{"formula": "zinc blende InP", "case": "(110) slab, 16.6 Å thin film", "measured": "surface energy 0.86 J/m² ((110) face, fracture surface energy)", "xc": "GGA-PBEsol", "γ_surf [J/m²]": 0.69}
{"formula": "rock salt BaS", "case": "(110) slab, 11.4 Å thin film", "xc": "GGA-PBE", "avg. NN distance r_NN [angstrom]": 3.113, "separation of the film's two opposite outermost atomic planes [angstrom]": 8.893, "closest atom–atom distance [angstrom]": 3.076}